First-principles data

With rev-vdW-DF2, we obtain for the band of the bend of OH bonded to Si (mixed with the motion of the slab's own bonds; Si-O stretch of OH bonded to Si; the 2nd highest in wavenumber of 3 such; one mode per cell) at the reacting site before the step O-H* + SiMe3(OEt) → O-SiMe2(OEt)* + CH4 on OH-terminated amorphous SiO2 (4.1 OH nm⁻²) (cell area 1.5 nm²) (remark: such values missed their lab check in r2SCAN+rVV10; one small patch, and a learned potential made the glass; less sure, as it couples to atoms that were held) a harm. freq. of 851 cm^-1.